First-principles data

MgBeGe2P4 (space group I-4), using the MgBeSi2P4 cell parameters by MS0 => calculated energy band gap 1.73 eV
Cu3AsS4 (space group P-43m), +2% biaxial strain parallel to (111) by PET-MAD-S 1.6 (machine-learned potential) => energy relative to the unstrained structure 6.897 meV/atom, ⟨σ_∥⟩ (tension positive) 2.898 GPa
InSb4Te7 (space group P-3m1), -1.6% biaxial strain in the (0001) plane by rev-vdW-DF2 => N(E) within ~0.4 eV of E_F 0.269 states/eV per atom, energy relative to the unstrained structure 2.734 meV/atom, ⟨σ_∥⟩ (tension positive) -0.974 GPa
BaGa2Se4 (space group Cccm), +2.25% biaxial strain in the (010) plane, other dimensions held by DFT-r2SCAN => calculated energy band gap 2.26 eV
tantalum monophosphide (space group I41md), +3% biaxial strain parallel to (100) by DFT (LDA) => average volume per atom 15.7 Å³ per atom
TiP2O6F2 (space group P-3), at p = 0.5 GPa by r2SCAN+D3(BJ) => calculated lowest direct band-gap energy E_dir 3.681 eV
BiVCl6 (space group R-3), +2% [0001] uniaxial strain by DFT-HSE06 => maximum site-projected spin moment 1.880 μB
Sr4ZnSi3 (space group Pmm2) by N12 => ΔH_f -0.26 eV atom⁻¹